Q: What does r²SCAN shifted to the HSE06 gap give for monoclinic lithium tin osmium oxide Li₄SnOsO₆ in #5?
A: The computed absorption edge offset above E_g is 0.03 eV, the direct absorption onset at α = 10 μm⁻¹ is 1.89 eV, the α_direct at λ = 589 nm is 42 per μm and the ideal solar cell efficiency for a 0.5 μm thick absorber with direct absorption only is 16.5 %.

Task: estimate the r²SCAN+rVV10 shifted to the HSE06 gap result for triclinic CsSSe₂Ti in #2.
Answer: computed absorption edge offset above E_g 0.19 eV, α_direct at λ = 589 nm 6.4 per μm and ideal solar cell efficiency for a 0.5 μm thick absorber with direct absorption only 24.0 %

Q: What does r²SCAN shifted to the HSE06 gap give for triclinic strontium silver fluoride Sr₂AgF₆ in #2?
A: The computed absorption edge offset above E_g is 0.09 eV and the ideal solar cell efficiency for a 0.5 μm thick absorber with direct absorption only is 2.0 %.

Q: What does r²SCAN shifted to the HSE06 gap + SOC give for monoclinic Ge₃K₂Te₅ in #12?
A: The computed absorption edge offset above E_g is 0.12 eV and the direct absorption onset at α = 10 μm⁻¹ is 1.22 eV.

Q: What does r²SCAN+U+rVV10 shifted to the HSE06 gap give for Tl2Ni(SeO3)2 in C2/m?
A: The computed absorption edge offset above E_g is 0.18 eV, the direct absorption onset at α = 10 μm⁻¹ is 4.06 eV, the α_direct at λ = 589 nm is 0.00 per μm and the ideal solar cell efficiency for a 0.5 μm thick absorber with direct absorption only is 5.1 %.

Task: estimate the r²SCAN+rVV10 shifted to the HSE06 gap result for monoclinic cesium neptunium plutonium selenide Cs₂NpPu₂Se₆ in #12.
Answer: computed absorption edge offset above E_g 0.12 eV, direct absorption onset at α = 10 μm⁻¹ 2.12 eV, α_direct at λ = 589 nm 7.3 per μm and ideal solar cell efficiency for a 0.5 μm thick absorber with direct absorption only 22.9 %

Task: estimate the r²SCAN+rVV10 shifted to the HSE06 gap result for rhombohedral rubidium cerium hafnium sulfide Rb₃Ce₃HfS₈ in #166.
Answer: computed absorption edge offset above E_g 0.16 eV and ideal solar cell efficiency for a 0.5 μm thick absorber with direct absorption only 5.9 %

Task: estimate the r²SCAN shifted to the HSE06 gap result for triclinic lithium nitridoferrate(II) in #2.
Answer: computed absorption edge offset above E_g 0.07 eV, direct absorption onset at α = 10 μm⁻¹ 2.04 eV, α_direct at λ = 589 nm 16 per μm and ideal solar cell efficiency for a 0.5 μm thick absorber with direct absorption only 27.3 %

Q: What does r²SCAN+rVV10 shifted to the HSE06 gap give for C14H16O3 in P21/m?
A: The computed absorption edge offset above E_g is 0.08 eV and the ideal solar cell efficiency for a 0.5 μm thick absorber with direct absorption only is 4.8 %.

Task: estimate the r²SCAN+rVV10 shifted to the HSE06 gap result for rhombohedral rubidium neptunium plutonium telluride Rb₄NpPu₃Te₈ in #166.
Answer: computed absorption edge offset above E_g 0.05 eV, direct absorption onset at α = 10 μm⁻¹ 2.13 eV, α_direct at λ = 589 nm 7.9 per μm and ideal solar cell efficiency for a 0.5 μm thick absorber with direct absorption only 25.2 %

Task: estimate the r²SCAN shifted to the HSE06 gap result for monoclinic lithium iridate in #15.
Answer: computed absorption edge offset above E_g 0.02 eV, direct absorption onset at α = 10 μm⁻¹ 1.74 eV, α_direct at λ = 589 nm 8.5 per μm and ideal solar cell efficiency for a 0.5 μm thick absorber with direct absorption only 27.3 %

Q: What does r²SCAN+U+rVV10 shifted to the HSE06 gap give for triclinic potassium cobalt chloride K₆Co₃Cl₁₄ in #1?
A: The computed absorption edge offset above E_g is 0.44 eV, the direct absorption onset at α = 10 μm⁻¹ is 2.75 eV, the α_direct at λ = 589 nm is 2.6 per μm and the ideal solar cell efficiency for a 0.5 μm thick absorber with direct absorption only is 17.5 %.

Task: estimate the r²SCAN+rVV10 shifted to the HSE06 gap result for Na3Pu2SbSe6 in C2/m.
Answer: computed absorption edge offset above E_g 0.19 eV, direct absorption onset at α = 10 μm⁻¹ 3.83 eV and ideal solar cell efficiency for a 0.5 μm thick absorber with direct absorption only 11.5 %